Calculated properties

t-HfO2 was studied in HSE, where its unit-cell parameter a equals 3.576 Å and its cell length c equals 5.185 Å.

Zr_Yb in TlPdYb (P31m, trigonal) (1 in 9) was studied in r²SCAN, where its unit-cell parameter a equals 7.782 Å, its cell length c equals 3.791 Å, its average nearest-neighbor distance at the 11-coordinate dopant site equals 3.104 Å and its volume change per atom equals -1.460 %.

Rb_Ba in Au2Ca2Ba (Cmc21, orthorhombic) (1 in 6) was studied in r²SCAN, where its unit-cell parameter a equals 4.423 Å, its b equals 14.88 Å, its cell length c equals 9.637 Å, its average nearest-neighbor distance at the 18-coordinate dopant site equals 4.046 Å and its volume change per atom equals 0.062 %.

Within r²SCAN, BiMg2Na3O6 (C2/m, monoclinic) is found to have a unit-cell parameter a of 5.426 Å, a b of 9.402 Å and a cell length c of 5.700 Å.

Within r²SCAN, Hf_Ti in TiCaSb2 (R-3m, rhombohedral) (25% Hf) is found to have a unit-cell parameter a of 4.126 Å, a cell length c of 21.79 Å, an average nearest-neighbor distance at the 6-coordinate dopant site of 2.897 Å and a volume change per atom of 1.698 %.

Pt3HfSe5Te3 (P3m1, trigonal) was studied in r2SCAN+D3(BJ), where its unit-cell parameter a equals 3.819 Å and its cell length c equals 22.36 Å.

Within HSE, S_O (site 8 of 9) in CaGeO3 wollastonite (P-1, triclinic) (1 in 18) is found to have a unit-cell parameter a of 7.432 Å, a b of 7.642 Å, a cell length c of 8.151 Å, an average nearest-neighbor distance at the 2-coordinate dopant site of 2.220 Å and a volume change per atom of 1.961 %.

Within r²SCAN, Sn substituting for In (site 1 of 5) in In5Ga3P8 (P1) (1 in 10) is found to have a unit-cell parameter a of 4.094 Å, a b of 7.003 Å, a cell length c of 14.07 Å, an average nearest-neighbor distance at the 4-coordinate dopant site of 2.549 Å and a volume change per atom of 0.625 %.

Sn substituting for Ti (site 1 of 2) in HfTi2NbN4 (P4mm) (1 in 8) was studied in GGA-PBEsol, where its unit-cell parameter a equals 3.100 Å, its cell length c equals 8.680 Å, its average nearest-neighbor distance at the 6-coordinate dopant site equals 2.180 Å and its volume change per atom equals 2.066 %.

Within r²SCAN, P_Si (site 1 of 4) in Ge3Si (P3m1, trigonal) (1 in 12) is found to have a unit-cell parameter a of 3.963 Å, a cell length c of 25.87 Å, an average nearest-neighbor distance at the 4-coordinate dopant site of 2.397 Å and a volume change per atom of -0.242 %.

W_Zr in ZrSi2 (C2/c, monoclinic) (1 in 10) was studied in r²SCAN, where its unit-cell parameter a equals 3.665 Å, its b equals 14.76 Å, its cell length c equals 3.648 Å, its average nearest-neighbor distance at the 10-coordinate dopant site equals 2.743 Å and its volume change per atom equals -1.842 %.

Within r²SCAN, F_N (site 2 of 2) in Al4Zr8CN3 (P-3m1, trigonal) (1 in 9) is found to have a unit-cell parameter a of 3.265 Å, a cell length c of 28.93 Å, an average nearest-neighbor distance at the 6-coordinate dopant site of 2.397 Å and a volume change per atom of 0.321 %.

P substituting for N (site 2 of 6) in Nb5V2CN6 (P3m1) (5.56% P) was studied in r²SCAN, where its unit-cell parameter a equals 2.940 Å, its cell length c equals 19.76 Å, its average nearest-neighbor distance at the 6-coordinate dopant site equals 2.330 Å and its volume change per atom equals 2.299 %.

Within r²SCAN, θ-Ga2Cu (P4/mmm, tetragonal) is found to have a unit-cell parameter a of 2.816 Å and a cell length c of 5.745 Å. Measurements on it find a = 2.83, c = 5.84 Å (tetragonal, cell with 3 atoms).

Within GGA-PBEsol, Al_Fe (site 2 of 2) in Fe6MnGe (P-6m2, hexagonal) (1 in 18) (remark: doubtful) is found to have a unit-cell parameter a of 4.988 Å, a cell length c of 4.021 Å, an average nearest-neighbor distance at the 12-coordinate dopant site of 2.525 Å and a volume change per atom of 1.764 %.

Within r²SCAN, La_Sr in Al6Zn2Sr (P4/mmm, tetragonal) (1 in 4) is found to have a unit-cell parameter a of 4.101 Å, a cell length c of 9.818 Å, an average nearest-neighbor distance at the 16-coordinate dopant site of 3.358 Å and a volume change per atom of -0.473 %.

Within HSE, a sheet of Pt2S3Se is found to have a unit-cell parameter a of 3.564 Å, a b of 12.35 Å and a separation of the outermost nuclei along the surface normal of 2.834 Å.

Within r²SCAN, S_N in AlGaNP (Pmc21, orthorhombic) (1 in 8) is found to have a unit-cell parameter a of 3.613 Å, a b of 6.085 Å, a cell length c of 5.737 Å, an average nearest-neighbor distance at the 4-coordinate dopant site of 2.375 Å and a volume change per atom of 4.410 %.

Cl substituting for Br in SrCoO2Br (Cmcm) (1 in 6) was studied in r²SCAN (remark: doubtful: the cells may be in different spin or electronic states, so their differences needn't come from the stated change), where its unit-cell parameter a equals 5.604 Å, its b equals 12.87 Å, its cell length c equals 5.304 Å, its average nearest-neighbor distance at the 5-coordinate dopant site equals 3.203 Å and its volume change per atom equals -1.067 %.

SnTi3C (Cmcm, orthorhombic) was studied in r²SCAN, where its unit-cell parameter a equals 3.173 Å, its b equals 11.41 Å and its cell length c equals 8.518 Å.

V4ZnC2S (P-6m2) was studied in r²SCAN, where its unit-cell parameter a equals 3.014 Å and its cell length c equals 11.72 Å.

Within GGA-PBEsol, Au_Ni in NiCo (P-6m2, hexagonal) (8.33% Au) is found to have a unit-cell parameter a of 2.473 Å, a cell length c of 4.038 Å, an average nearest-neighbor distance at the 12-coordinate dopant site of 2.533 Å and a volume change per atom of 2.857 %.

Within r²SCAN, Sc2NbB6 (P6/mmm) is found to have a unit-cell parameter a of 5.398 Å, a cell length c of 3.440 Å, a crystal density of 4.737 g/cc, an average nearest-neighbor distance ⟨dNN⟩ of 2.020 Å and a mean bond length at the Sc site for 12-fold coordination of 2.494 Å.

Within r²SCAN, Sb_Si in SiO2 (I-42d, tetragonal) (1 in 16) is found to have a unit-cell parameter a of 4.988 Å, a cell length c of 7.372 Å, an average nearest-neighbor distance at the 4-coordinate dopant site of 1.982 Å and a volume change per atom of 2.403 %.

Within r²SCAN, Au2Y (I4/mmm, tetragonal) is found to have a unit-cell parameter a of 3.725 Å and a cell length c of 9.016 Å. As measured, Au2Y (I4/mmm) has a = 3.691, c = 8.959 Å (MoSi2 type).

Cr_Mn in quadruple perovskite Mn4Cu3EuO12 (1 in 8) was studied in GGA-PBEsol (remark: not the ground state), where its unit-cell parameter a equals 7.190 Å, its average nearest-neighbor distance at the 6-coordinate dopant site equals 1.919 Å and its volume change per atom equals 0.156 %.

Within HSE, Al2CaS2Se2 (Cccm, orthorhombic) is found to have a unit-cell parameter a of 6.095 Å, a b of 10.35 Å and a cell length c of 10.54 Å.

BiInO4 (P2/c, monoclinic) was studied in r²SCAN, where its unit-cell parameter a equals 4.947 Å, its b equals 5.875 Å and its cell length c equals 5.394 Å.

Within GGA-PBEsol, Ga substituting for Al in UCoAl (P-62m) (1 in 9) is found to have a unit-cell parameter a of 6.437 Å, a cell length c of 3.982 Å, an average nearest-neighbor distance at the 12-coordinate dopant site of 2.801 Å and a volume change per atom of -0.159 %.

Within r²SCAN, Pd_Cu in chalcopyrite AlCuTe2 (1 in 8) is found to have a unit-cell parameter a of 6.034 Å, a cell length c of 12.09 Å, an average nearest-neighbor distance at the 4-coordinate dopant site of 2.641 Å and a volume change per atom of 0.403 %.

Within GGA-PBEsol, Sr3As2 (P-3m1, trigonal) is found to have a unit-cell parameter a of 5.214 Å, a cell length c of 6.728 Å, a crystal density of 4.327 g/cc, an average nearest-neighbor distance ⟨dNN⟩ of 3.135 Å and a mean bond length at the As site for 8-fold coordination of 3.249 Å.

Within r²SCAN, In5Ni2Zr (C2/m, monoclinic) is found to have a unit-cell parameter a of 6.137 Å, a b of 6.134 Å and a cell length c of 8.510 Å.